## NiS₃O₉ (space group No. 9)
r²SCAN+U results
hull distance: 43 meV/atom
volumetric mass density: 2.75 g cm⁻³

## BaAg₂GeSe₃S (space group No. 1)
r²SCAN+rVV10 results
hull distance: 3 meV/atom
crystal binding energy relative to isolated atoms: 3.84 eV atom⁻¹
volumetric mass density: 5.63 g cm⁻³